First-principles data

crystal	symmetry	case	method	remark	result
zinc-blende GaSb	F-43m	+2.4% biaxial strain in the (111) plane	DFT-LDA	-	elastic strain energy 11.53 meV atom⁻¹; average of the two in-plane principal stresses (tension taken as positive) 2.654 GPa
3R-MoS2	R3m	+3% uniaxial strain along [11-20], other dimensions held	SevenNet-0+D3(BJ) (machine-learned potential)	-	elastic strain energy 9.098 meV atom⁻¹; tension-positive uniaxial stress 5.433 GPa
ZrSiC<sub>2</sub>	P6<sub>3</sub>mc	-1.5% isotropic strain within the (0001) plane	PET-OMat-S (machine-learned potential)	-	elastic strain energy 5.620 meV atom⁻¹; average of the two in-plane principal stresses (tension taken as positive) -4.493 GPa
SrO<sub>3</sub>	Aea2	sheared by +4.5% between the [100] and [010] axes	r2SCAN meta-GGA	-	elastic strain energy 2.938 meV atom⁻¹; σ<sub>shear</sub> 1.470 GPa
Cd6Zn2SSe7	P3m1	+3% biaxial strain in the (0001) plane	MACE-MPA-0 (machine-learned potential)	-	elastic strain energy 11.97 meV atom⁻¹; average of the two in-plane principal stresses (tension taken as positive) 2.209 GPa
HfZrO<sub>4</sub>	Pmn2<sub>1</sub>	-3% uniaxial deformation along [100]	PET-OMAD-S (machine-learned potential)	-	elastic strain energy 7.727 meV atom⁻¹; tension-positive uniaxial stress -8.298 GPa
Cd<sub>3</sub>Zn<sub>2</sub>Se<sub>2</sub>Te<sub>3</sub>	R3m	+1.5% isotropic strain within the (0001) plane	DFT (PBEsol)	-	elastic strain energy 3.508 meV atom⁻¹; average of the two in-plane principal stresses (tension taken as positive) 1.266 GPa
MgHg<sub>4</sub>STe<sub>4</sub>	Imm2	-3% axial strain along [001] at fixed cross-section	DFT (PBEsol)	-	elastic strain energy 4.489 meV atom⁻¹; tension-positive uniaxial stress -1.515 GPa
Al<sub>2</sub>SSe<sub>2</sub>	Cc	-1% isotropic strain within the (010) plane	DFT-LDA	-	elastic strain energy 1.214 meV atom⁻¹; average of the two in-plane principal stresses (tension taken as positive) -0.802 GPa
NaBO<sub>2</sub>	Cmc2<sub>1</sub>	+1.5% uniaxial deformation along [010]	DFT (PBEsol)	-	elastic strain energy 0.505 meV atom⁻¹; tension-positive uniaxial stress 0.848 GPa
YNiB<sub>2</sub>	Amm2	+1.5% uniaxial deformation along [100]	CHGNet 0.3.0 (machine-learned potential)	-	elastic strain energy 1.198 meV atom⁻¹; tension-positive uniaxial stress 1.948 GPa
BiO2	C2/c	+2% uniaxial strain along [001]	DFT-LDA	-	elastic strain energy 2.067 meV atom⁻¹; tension-positive uniaxial stress 2.404 GPa
GeC	P-6m2	-1% isotropic strain within the (0001) plane	r2SCAN meta-GGA	-	elastic strain energy 3.975 meV atom⁻¹; average of the two in-plane principal stresses (tension taken as positive) -5.100 GPa
Zn<sub>2</sub>Hg<sub>2</sub>SeTe<sub>3</sub>	P3m1	-2.4% isotropic strain within the (10-10) plane	SG4	-	elastic strain energy 8.060 meV atom⁻¹; average of the two in-plane principal stresses (tension taken as positive) -1.794 GPa
CaMg2Sb2	P-3m1	+1.5% uniaxial strain along [11-20]	SG4	-	elastic strain energy 1.253 meV atom⁻¹; tension-positive uniaxial stress 0.979 GPa
MgZn<sub>3</sub>Se<sub>3</sub>Te	Amm2	+1.5% isotropic strain within the (001) plane	GAM	-	elastic strain energy 2.039 meV atom⁻¹; average of the two in-plane principal stresses (tension taken as positive) 0.863 GPa
Rh<sub>2</sub>PtCu<sub>3</sub>	Amm2	sheared by +6.75% between the [100] and [010] axes	PET-MAD-S 1.6 (machine-learned potential)	-	elastic strain energy 20.45 meV atom⁻¹; σ<sub>shear</sub> 7.488 GPa
MgCdTe<sub>2</sub>	P-4m2	+1.5% isotropic strain within the (001) plane	r2SCAN meta-GGA	-	elastic strain energy 1.710 meV atom⁻¹; average of the two in-plane principal stresses (tension taken as positive) 0.562 GPa
MgO2	Pa-3	-1% biaxial strain in the (001) plane	AM05	-	elastic strain energy 1.711 meV atom⁻¹; average of the two in-plane principal stresses (tension taken as positive) -2.869 GPa
PbCdSn2Se4	Pmmm	+3.38% shear strain between [100] and [010]	LAK	-	elastic strain energy 1.744 meV atom⁻¹; σ<sub>shear</sub> 0.553 GPa
TaAu<sub>5</sub>	C2/m	-1.5% isotropic strain within the (001) plane	r2SCAN meta-GGA	doubtful	elastic strain energy 4.067 meV atom⁻¹
InTaO<sub>4</sub>	Cmmm	biaxially strained by +4.5% in the (001) plane, cell otherwise fixed	SCAN+rVV10	-	elastic strain energy 56.68 meV atom⁻¹; average of the two in-plane principal stresses (tension taken as positive) 15.63 GPa
zinc-blende GaN	F-43m	+1% biaxial strain in the (110) plane	DFT (PBEsol)	-	elastic strain energy 2.429 meV atom⁻¹; average of the two in-plane principal stresses (tension taken as positive) 3.975 GPa
zinc blende CdS	F-43m	+2.4% uniaxial deformation along [111]	PET-OMat-S (machine-learned potential)	-	elastic strain energy 3.211 meV atom⁻¹; tension-positive uniaxial stress 1.641 GPa
MgZn<sub>3</sub>O<sub>4</sub>	P-43m	-4.5% axial strain along [001] at fixed cross-section	WC	-	elastic strain energy 12.27 meV atom⁻¹; tension-positive uniaxial stress -7.492 GPa
Cs<sub>2</sub>Ga<sub>2</sub>As<sub>2</sub>O	C2/m	sheared by +6.75% between the [100] and [010] axes	DFT (PBEsol)	-	elastic strain energy 8.631 meV atom⁻¹; σ<sub>shear</sub> 1.575 GPa
MgHgZnSe<sub>3</sub>	P3m1	biaxially strained by -3% in the (11-20) plane, cell otherwise fixed	Hartree-Fock	-	elastic strain energy 20.40 meV atom⁻¹; average of the two in-plane principal stresses (tension taken as positive) -4.086 GPa
GaAl<sub>3</sub>N<sub>4</sub>	R3m	+2% isotropic strain within the (0001) plane	DFT (PBEsol)	-	elastic strain energy 12.16 meV atom⁻¹; average of the two in-plane principal stresses (tension taken as positive) 8.898 GPa
Cd<sub>3</sub>HgSTe<sub>3</sub>	P3m1	-1.5% uniaxial deformation along [11-20]	SOGGA11	-	elastic strain energy 1.112 meV atom⁻¹; tension-positive uniaxial stress -0.542 GPa
In4SeS3	Cm	+1% biaxial strain in the (100) plane	DFT-LDA	-	elastic strain energy 1.457 meV atom⁻¹; average of the two in-plane principal stresses (tension taken as positive) 0.882 GPa
In<sub>4</sub>AlN<sub>5</sub>	Imm2	+1.2% uniaxial deformation along [010]	GFN1-xTB (tight binding)	-	elastic strain energy 0.769 meV atom⁻¹; tension-positive uniaxial stress 1.238 GPa
MgCd<sub>2</sub>S<sub>2</sub>Te	P3m1	biaxially strained by +4.5% in the (0001) plane, cell otherwise fixed	DFT-LDA	-	elastic strain energy 36.69 meV atom⁻¹; average of the two in-plane principal stresses (tension taken as positive) 4.755 GPa